Calculated properties

Within r2SCAN, the (100) surface of Sr2ZnWO6 in I4/m (11.1 Å film) is found to have an electron affinity of 3.05 eV.
tetragonal La2CaAs2 in P4/mbm was studied in PET-OMat-S (machine-learned potential), where its lowest optical phonon at the zone centre (negative if imaginary) equals 66.83 cm⁻¹.
A (001)-oriented surface of tetragonal NbVO4 in I41/a (12.6 Å film) was studied in BEEF-vdW, where its calculated band gap equals 0.00 eV.
A neutral Ti vacancy (next to 1 Ti, 12 Zn and 3 Zr) in ZrTi3Zn8 in P3m1 (36-atom cell) was studied in r2SCAN, where its density of states within about 0.4 eV of the Fermi level equals 0.471 states/eV per atom, its spin polarisation near the Fermi level equals -3.90 %, its net spin moment of the cell equals 13.85 μB and its largest spin moment on one atom equals 1.373 μB.
Within PBEsol, cesium at the rubidium position (Cs_Rb) in tetragonal CaRbH2F in P4/mmm (1 in 6) is found to have a substitution energy of -0.11 eV.
Within r2SCAN, a (001)-oriented surface of monoclinic Ni2CoTiSi2 in P21/m (13.9 Å film) is found to have a work function of 4.61 eV.
Within PBEsol, monoclinic V5Ti in P2/m is found to have a bulk modulus of 176 GPa.
Mercury at the indium position (Hg_In) in monoclinic Ga2InSb3 in C2 (1 in 6) was studied in PBEsol, where its substitution energy equals 0.13 eV.
trigonal SnCa2Te3 in P-3m1 was studied in PBEsol, where its hole mass (harmonic mean over directions) equals 0.308 m_e, its shear modulus (Hill average) equals 24.81 GPa, its Young's modulus (Hill average) equals 62.20 GPa, its elastic constant C11 equals 71.86 GPa and its elastic constant C12 equals 21.04 GPa.
Within HSE06, a (010)-oriented surface of orthorhombic AlYN2 in Pna21 (7.0 Å film) is found to have a calculated smallest direct gap of 2.969 eV.
Bismuth at the tellurium position (Bi_Te) in tetragonal ordered PbSe0.75Te0.25 in P4/mmm (1 in 4) was studied in SCAN (remark: doubtful: it includes the strain energy of another functional's geometry), where its substitution energy equals 1.40 eV.
Within HISS, a nanosheet of monoclinic MoO2Cl2 in Cc (1 layer) is found to have an electron affinity of 5.85 eV.
Tungsten at the tin position (W_Sn) in SnCdP2 chalcopyrite (1 in 8) was studied in HSE06, where its calculated widest gap near the Fermi level equals 0.650 eV, its calculated gap between filled and empty levels equals 0.650 eV, its net spin moment of the cell equals 2 μB and its largest spin moment on one atom equals 1.082 μB. Experiment gives undoped SnCdP2 (I-42d) a band gap of 1.2 eV.
Within HSEsol, a neutral nitrogen vacancy defect (Vac_N) (next to 3 Al and 1 In) in trigonal Al2InScN4 in P3m1 (32-atom cell) is found to have a calculated gap between filled and empty levels of 0.000 eV.
Within r2SCAN, aluminum at the cadmium position (Al_Cd) (site 5 of 5) in triclinic Zn2Cd5S7 in P1 (1 in 10) is found to have a substitution energy of 0.28 eV.
The (110) surface of Sc5Ir4In in P4/mmm (8.8 Å film) was studied in LAK, where its calculated band gap equals 0.00 eV.
Within optB88-vdW, iodine at the selenium position (I_Se) (site 1 of 2) in trigonal Pt2TiS2Se4 in P-3m1 (1 in 16) is found to have a density of states within about 0.4 eV of the Fermi level of 0.449 states/eV per atom.
Within HSE06, a (001)-oriented surface of orthorhombic Rh2B in Pnnm (4.7 Å film) is found to have a calculated band gap of 0.00 eV.
Tellurium at the phosphorus position (Te_P) in trigonal AlGaPAs in P3m1 (1 in 9) was studied in PBEsol (remark: doubtful), where its substitution energy equals 1.19 eV.
Within PBEsol, a (100)-oriented surface of tetragonal GaCu2AsSe4 in I-42m (8.5 Å film) is found to have a work function of 4.62 eV.
Within mBEEF, zinc at the gallium position (Zn_Ga) (site 4 of 4) in trigonal Al2Ga4P3Sb3 in P3m1 (1 in 12) (remark: doubtful) is found to have a net spin moment of the cell of 0.110 μB and a largest spin moment on one atom of 0.015 μB.
Zinc at the palladium position (Zn_Pd) (next to 4 Pd and 8 Pt) in monoclinic Pd3Pt4Ir in C2/m (1 in 12) was studied in HSE06, where its density of states within about 0.4 eV of the Fermi level equals 0.934 states/eV per atom.
Germanium at the tin position (Ge_Sn) in thoreaulite (SnTa2O6) (1 in 4) was studied in HSE06, where its substitution energy equals 0.38 eV.
Within HSE06, a (110)-oriented surface of tetragonal Al2AuSc3 in P4/mmm (7.2 Å film) is found to have a density of states within about 0.2 eV of the Fermi level of 0.591 states/eV per atom.
A neutral zinc antisite on the lanthanum site (Zn_La) in rhombohedral Zn3RuLa2 in R-3m (24-atom cell) was studied in LAK, where its density of states within about 0.4 eV of the Fermi level equals 0.600 states/eV per atom.
trigonal RhKSe2 in P-3m1 was studied in PET-MAD-S 1.6 (machine-learned potential), where its volume equals 23.0 Å³ per atom.
A neutral silver vacancy defect (Vac_Ag) (9-fold site) in trigonal Ag4Sc3Ge2 in P31m (27-atom cell, from the pure elements) was studied in r2SCAN+rVV10 (remark: doubtful: it includes the strain energy of another functional's geometry), where its defect formation energy equals 0.50 eV.
A nanosheet of monoclinic TiSTe in P2/m (4 layers) was studied in LDA, where its work function equals 5.36 eV.
Within HSE06, monoclinic Ta5Zr3C8 in Cm is found to have a density of states within about 0.4 eV of the Fermi level of 0.224 states/eV per atom.
A (11-20)-oriented surface of trigonal Y2CF2 in P-3m1 (5.4 Å film) was studied in HSE03+SOC (remark: doubtful: it includes the strain energy of another functional's geometry), where its surface energy equals 1.70 J/m².
A neutral indium vacancy defect (Vac_In) in tetragonal In4La3Ge in I4/mcm (32-atom cell, from the pure elements) was studied in r2SCAN, where its defect formation energy equals 1.38 eV.
Within HSE06, the (010) surface of CaRh2B2 in Fddd (6.9 Å film) is found to have a density of states within about 0.2 eV of the Fermi level of 0.299 states/eV per atom.